LiMnFeF6 (space group No. 150) was studied in r2SCAN+U, where its G equals 39.3 GPa, its modulus of elasticity equals 102 GPa, its Poisson's ratio equals 0.30, its ρ equals 3.82 g/cc, its bulk modulus (K) equals 83.3 GPa and its Ranganathan–Ostoja-Starzewski anisotropy index equals 0.40.

Within r2SCAN+rVV10, BaAg2HfSe4 (space group No. 23) is found to have a G of 11.6 GPa, a modulus of elasticity of 31.6 GPa, a Poisson's ratio of 0.36, a ρ of 6.36 g/cc, a bulk modulus (K) of 35.9 GPa and a Ranganathan–Ostoja-Starzewski anisotropy index of 0.89.

Within r²SCAN, HfZr3BN3 (space group No. 221) is found to have a G of 163 GPa, a modulus of elasticity of 398 GPa, a Poisson's ratio of 0.22, a ρ of 8.39 g/cc, a bulk modulus (K) of 239 GPa and a Ranganathan–Ostoja-Starzewski anisotropy index of 0.07.

Within r²SCAN, Sc2Co2Sn (space group No. 65) is found to have a G of 47.6 GPa, a modulus of elasticity of 123 GPa, a Poisson's ratio of 0.29, a ρ of 6.19 g/cc, a bulk modulus (K) of 96.1 GPa and a Ranganathan–Ostoja-Starzewski anisotropy index of 1.0.

BaMgZnGa2 (space group I-4m2) was studied in r²SCAN, where its G equals 33.4 GPa, its modulus of elasticity equals 80.8 GPa, its Poisson's ratio equals 0.21, its ρ equals 5.14 g/cc, its bulk modulus (K) equals 46.6 GPa and its Ranganathan–Ostoja-Starzewski anisotropy index equals 0.20.

Sc2WC2 (space group C2/c) was studied in r²SCAN, where its G equals 113 GPa, its modulus of elasticity equals 275 GPa, its Poisson's ratio equals 0.21, its ρ equals 7.07 g/cc, its bulk modulus (K) equals 154 GPa and its Ranganathan–Ostoja-Starzewski anisotropy index equals 0.41.

TaMoPt2 (space group No. 25) was studied in r²SCAN, where its G equals 147 GPa, its modulus of elasticity equals 375 GPa, its Poisson's ratio equals 0.28, its ρ equals 17.7 g/cc, its bulk modulus (K) equals 280 GPa and its Ranganathan–Ostoja-Starzewski anisotropy index equals 0.15.

Within r²SCAN, Y4ON3 (space group No. 221) is found to have a G of 125 GPa, a modulus of elasticity of 302 GPa, a Poisson's ratio of 0.21, a ρ of 5.97 g/cc, a bulk modulus (K) of 170 GPa and a Ranganathan–Ostoja-Starzewski anisotropy index of 0.02.

HfRhIrSn (space group No. 119) was studied in r²SCAN, where its G equals 82.8 GPa, its modulus of elasticity equals 220 GPa, its Poisson's ratio equals 0.33, its ρ equals 14.6 g/cc, its bulk modulus (K) equals 211 GPa and its Ranganathan–Ostoja-Starzewski anisotropy index equals 0.66.

BiZrTaO6 (space group No. 163) was studied in r²SCAN, where its G equals 68.3 GPa, its modulus of elasticity equals 177 GPa, its Poisson's ratio equals 0.30, its ρ equals 7.71 g/cc, its bulk modulus (K) equals 136 GPa and its Ranganathan–Ostoja-Starzewski anisotropy index equals 0.66.

LaMg8Pd4 (space group No. 139) was studied in r²SCAN, where its G equals 26.6 GPa, its modulus of elasticity equals 71.1 GPa, its Poisson's ratio equals 0.33, its ρ equals 4.99 g/cc, its bulk modulus (K) equals 71.4 GPa and its Ranganathan–Ostoja-Starzewski anisotropy index equals 1.9.

Within r²SCAN, Y2FeAl4Ge2 (space group No. 139) is found to have a G of 65.2 GPa, a modulus of elasticity of 158 GPa, a Poisson's ratio of 0.21, a ρ of 4.84 g/cc, a bulk modulus (K) of 92.1 GPa and a Ranganathan–Ostoja-Starzewski anisotropy index of 0.06.

Within r2SCAN+U, Ba2CrZrO6 (space group No. 139) is found to have a G of 107 GPa, a modulus of elasticity of 266 GPa, a Poisson's ratio of 0.24, a ρ of 6.40 g/cc, a bulk modulus (K) of 170 GPa and a Ranganathan–Ostoja-Starzewski anisotropy index of 0.01.

Within r2SCAN+rVV10, C7H5Cl2NO (space group Cc) is found to have a G of 5.9 GPa, a modulus of elasticity of 15.4 GPa, a Poisson's ratio of 0.30, a ρ of 1.66 g/cc, a bulk modulus (K) of 11.5 GPa and a Ranganathan–Ostoja-Starzewski anisotropy index of 2.5.

Y2Pd3 (space group No. 71) was studied in r²SCAN, where its G equals 29.2 GPa, its modulus of elasticity equals 80.2 GPa, its Poisson's ratio equals 0.37, its ρ equals 8.01 g/cc, its bulk modulus (K) equals 105 GPa and its Ranganathan–Ostoja-Starzewski anisotropy index equals 0.70.

La3CS2 (space group C2/c) was studied in r²SCAN, where its G equals 46.7 GPa, its modulus of elasticity equals 118 GPa, its Poisson's ratio equals 0.26, its ρ equals 5.59 g/cc, its bulk modulus (K) equals 82.4 GPa and its Ranganathan–Ostoja-Starzewski anisotropy index equals 0.46.

Within r²SCAN, Ba2Au5Al5 (space group Amm2) is found to have a G of 37.7 GPa, a modulus of elasticity of 97.9 GPa, a Poisson's ratio of 0.30, a ρ of 9.00 g/cc, a bulk modulus (K) of 81.1 GPa and a Ranganathan–Ostoja-Starzewski anisotropy index of 0.15.

Y8AsP3S4 (space group No. 166) was studied in r²SCAN, where its G equals 61.4 GPa, its modulus of elasticity equals 150 GPa, its Poisson's ratio equals 0.22, its ρ equals 4.69 g/cc, its bulk modulus (K) equals 90.8 GPa and its Ranganathan–Ostoja-Starzewski anisotropy index equals 0.61.

Ca3Ga2 (space group No. 15) was studied in r²SCAN, where its G equals 19.0 GPa, its modulus of elasticity equals 48.5 GPa, its Poisson's ratio equals 0.27, its ρ equals 3.18 g/cc, its bulk modulus (K) equals 35.4 GPa and its Ranganathan–Ostoja-Starzewski anisotropy index equals 2.7.

Within r²SCAN, AgCu3F9 (space group No. 11) is found to have a G of 34.7 GPa, a modulus of elasticity of 89.7 GPa, a Poisson's ratio of 0.29, a ρ of 4.99 g/cc, a bulk modulus (K) of 71.2 GPa and a Ranganathan–Ostoja-Starzewski anisotropy index of 0.55.

MnSn2O6 (space group No. 136) was studied in r2SCAN+U, where its G equals 107 GPa, its modulus of elasticity equals 275 GPa, its Poisson's ratio equals 0.29, its ρ equals 6.43 g/cc, its bulk modulus (K) equals 213 GPa and its Ranganathan–Ostoja-Starzewski anisotropy index equals 1.6.

CsBaTaS4 (space group P21/m) was studied in r2SCAN+rVV10, where its G equals 6.0 GPa, its modulus of elasticity equals 15.7 GPa, its Poisson's ratio equals 0.30, its ρ equals 4.26 g/cc, its bulk modulus (K) equals 8.8 GPa and its Ranganathan–Ostoja-Starzewski anisotropy index equals 9.1.

IrVTe4 (space group No. 8) was studied in r2SCAN+rVV10, where its G equals 21.0 GPa, its modulus of elasticity equals 54.1 GPa, its Poisson's ratio equals 0.29, its ρ equals 8.26 g/cc, its bulk modulus (K) equals 37.4 GPa and its Ranganathan–Ostoja-Starzewski anisotropy index equals 2.7.

MnTaS4 (space group No. 10) was studied in r2SCAN+rVV10, where its G equals 19.6 GPa, its modulus of elasticity equals 49.8 GPa, its Poisson's ratio equals 0.27, its ρ equals 5.04 g/cc, its bulk modulus (K) equals 30.7 GPa and its Ranganathan–Ostoja-Starzewski anisotropy index equals 6.0.